Computed values

When the reaction N-H* + GaMe3 → N-GaMe2* + CH4 (first ligand exchange) on Si(100)-2×1 slab with one NH$_{2}$ on every dimer atom on one side of the row and one H on every dimer atom on the other (calculated in a cell of 1.18 square nanometers) is calculated with transition-state theory on HSE06-D3(BJ)//r2SCAN+rVV10 with a ωB97M-V cluster correction (remark: r2SCAN+rVV10 missed its lab check on barriers), the log10 of the pseudo-first-order rate constant (s⁻¹) for reaction of a free site with the gas at 1 Torr and 100 °C is -5.4, the log10 of the pseudo-first-order rate constant (s⁻¹) for reaction of a free site with the gas at 1 Torr and 200 °C is -4.2, the log10 of the pseudo-first-order rate constant (s⁻¹) for reaction of a free site with the gas at 1 Torr and 300 °C is -3.5, the log10 of the pseudo-first-order rate constant (s⁻¹) for reaction of a free site with the gas at 1 Torr and 400 °C is -2.9, the log10 k for the surface reaction of the adsorbed reactant (k in s⁻¹, 100 °C) is -3.9 and the log10 k for the surface reaction of the adsorbed reactant (k in s⁻¹, 200 °C) is -0.1.